Cu4 Ni3 (C2/m) / MEAM (force field) / cell volume per atom 11 A^3/atom
Heusler MnRu2Si (Fm-3m) / DFT-PBE (remark: not the ground state) / density of states N(E) averaged over approximately EF ± 0.2 eV 0.573 states/eV per atom / average vF 3.017 10⁵ m/s / spin polarization near the Fermi level 95.16 % / highest spin moment of any atom 2.841 μ_B
Ni5 Pt1 (C2/m) / DFT-PBEsol (remark: doubtful: it includes the strain energy of another functional's geometry) / enthalpy of formation 0.0 eV atom⁻¹
Mg1 Te2 Zn1 (P3m1), +1.2% biaxial strain in the (0001) plane / DFT-PBEsol / conduction-band effective mass 0.12 m0